{"compound": "wurtzite AlP", "method": "HSE", "calculated minimum direct band gap [eV]": 3.22, "experiment": "AlP (F-43m): smallest direct gap = 3.55 eV (300 K)"}